DFT results

compound, symmetry, method, formation energy [eV/atom]
triclinic O32Pt7S8Sr, "P-1, no. 2", HSE06, -1.1
tetragonal Cu3FeTi8, "P4/mmm, no. 123", r2SCAN, -0.1
monoclinic HfSe4Ti, "P2/m, no. 10", optB86b-vdW, -1.2
rhombohedral HoNd3O6, "R-3, no. 148", HSE06, -3.5
orthorhombic Mg2O3Y, "Immm, no. 71", r2SCAN, -2.8
foordite (tin niobate), -, r2SCAN, -2.6
MnSeO4, Pnma, r2SCAN+U+rVV10, -1.3
orthorhombic CaF6LuNa, "Imm2, no. 44", r2SCAN, -4.0
orthorhombic CoLa3, "Pnma, no. 62", PBEsol, -0.1
rhombohedral C2Sc3, "R-3m, no. 166", r2SCAN+rVV10, -0.6
SrPb15Zr16O48, Imm2, HSE06, -2.6
cubic Fe3Zn, "Fm-3m, no. 225", r2SCAN, 0.0